DFT results

tetragonal SrPt₂P₂ (I4/mmm) was studied in DFT-HSE06, where its density of electronic states g(E) within roughly 0.2 eV on either side of the Fermi level equals 0.304 states/eV per atom.

V2MoNi (P4/mmm) (at 3 GPa) was studied in HSE12s, where its density of electronic states g(E) within roughly 0.2 eV on either side of the Fermi level equals 0.845 states/eV per atom.

tetragonal BaMn₂Sn₂ (I4/mmm) was studied in DFT-r2SCAN, where its density of electronic states g(E) within roughly 0.2 eV on either side of the Fermi level equals 0.221 states/eV per atom and its largest on-site spin moment equals 4.259 μB.

Within DFT-PBEsol, rhombohedral NiAgSn₆ (R-3) is found to have a density of electronic states g(E) within roughly 0.2 eV on either side of the Fermi level of 0.439 states/eV per atom.